First-principles data

We ran PBEsol on Co₄ZnGe₃ [R3, rhombohedral] and found that its net spin moment is 0.2 μ_B/atom.